{"formula": "Ge5SSeTe3", "sg": "Cm", "case": "+3% uniaxial strain along [010], other dimensions held", "xc": "PET-OMat-S (machine-learned potential)", "energy relative to the unstrained cell [meV/atom]": 5.051, "uniaxial stress, positive in tension [GPa]": 2.022}
{"formula": "SnTe4Zr", "case": "ultrathin sheet", "xc": "r2SCAN", "remark": "doubtful: it includes the strain energy of another functional's geometry", "energy of formation [eV per atom]": -0.54}
{"formula": "CGa2NTi4", "sg": "P-3m1", "xc": "SevenNet-0 (machine-learned potential)", "energy of formation [eV per atom]": -1.05}
{"formula": "ScTaO4", "sg": "P-4m2", "case": "on the lattice of LuTaO4", "xc": "PBEsol", "calculated band gap [eV]": 2.51}